Simulation summary

[DFT (r2SCAN)] Rh2TaIn (I4/mmm): Drude plasma frequency = 2.82 eV, √⟨v_F²⟩ = 3.28 ×10⁵ m/s, ρ·λ = 25.4 ×10⁻¹⁶ Ω m², minimum unscreened plasma frequency = 2.08 eV, largest intraband plasma frequency = 3.91 eV, ρ_0λ along the best axis = 15.9 ×10⁻¹⁶ Ω m²
[DFT (r2SCAN)] Pd9InGa2 (P4/mmm): modulus of rigidity (G) = 38.8 GPa, Young's modulus = 108 GPa, Poisson coefficient = 0.39, mass density = 11.1 g cm⁻³, bulk modulus −V(∂P/∂V) = 171 GPa, universal anisotropy index A^U = 3.2
[hybrid DFT (HSE06)] SrCuPuSe3 (Cmcm): theoretical energy gap = 1.15 eV
[hybrid DFT (HSE06)] CsAgFe2I8 (P-3): theoretical energy gap = 1.92 eV
[r2SCAN+rVV10] C12H14CoN4O4S2 (P-1): heat of formation = -0.18 eV per atom
[DFT (r2SCAN)] calcium fluoroberyllate (I41/a): heat of formation = -3.89 eV per atom
[DFT (r2SCAN)] Sc3Zn2Al4 (C2/m): stiffness coefficient c11 = 190 GPa, stiffness coefficient c12 = 45.0 GPa, stiffness coefficient c13 = 27.2 GPa, stiffness coefficient c22 = 201 GPa, stiffness coefficient c23 = 45.9 GPa, stiffness coefficient c33 = 180 GPa
[DFT (r2SCAN)] LiLa2OsO6 (P21/c): per-atom electron population of the occupied O(2p) states = 4.8, occupied O 2p band center relative to the valence band maximum = -3.49 eV
[DFT (r2SCAN)] Y3Co2In3 (Amm2): largest local spin moment inside an integration sphere = 1.55 μ_B, total energy of the lowest non-AM ordering minus that of the lowest AM ordering = -33 meV per magnetic atom
[DFT (r2SCAN)] Sr10Ge6F (I-42m): magnetic moment per atom = 0.04 μB per atom
[hybrid DFT (HSE06)] CaYCuSe3 (Cmcm): theoretical lowest direct bandgap = 2.13 eV, theoretical band gap in the presence of spin-orbit coupling = 1.78 eV
[DFT (r2SCAN)] PuMgRuRh (F-43m): unscreened Drude plasma energy = 3.88 eV, lowest plasmon energy ħω_pl = 14.10 eV, solar absorptivity of the opaque material = 42 %, T_lum (film thickness 10 nm) = 22 %, average imaginary part of the interband relative permittivity (800–2500 nm) = 40
[DFT (r2SCAN)] ScMg6Ag (P-6m2): mean Bader basin volume V_Bader of Sc = 55.2 Å³, mean Bader basin volume V_Bader of Mg = 11.8 Å³, mean Bader basin volume V_Bader of Ag = 39.9 Å³
[r2SCAN shifted to the HSE06 gap] Y2Ag2Se3S (Cm): long-wavelength limit of the optical refractive index n_∞ = 2.70, optical dielectric constant = 7.28, RI at 589 nm = 2.99, long-wavelength birefringence = 0.094, Δn at 589 nm = 0.068, energy at which direct absorption first reaches 1 per micrometre = 2.41 eV
[DFT (r2SCAN)] Hf3Co2Zn3 (P-62m): Drude plasma frequency = 3.37 eV, √⟨v_F²⟩ = 3.28 ×10⁵ m/s, ρ·λ = 15.6 ×10⁻¹⁶ Ω m², minimum unscreened plasma frequency = 3.04 eV, largest intraband plasma frequency = 3.94 eV, ρ_0λ along the best axis = 13.2 ×10⁻¹⁶ Ω m²
[DFT (r2SCAN)] Sr2SmCu2TaO8 (P4/mmm) (remark: 4f levels left out; 4f moments left out): bandgap pressure coefficient α_P = 7.2 meV/GPa, theoretical volumetric deformation potential of the energy gap = -1.03 eV, theoretical slope of the minimum direct gap vs. ln(V/V_0) = 0.45 eV, logarithmic derivative of the magnetic moment with respect to volume = 0.32, bulk modulus −V(∂P/∂V) = 143 GPa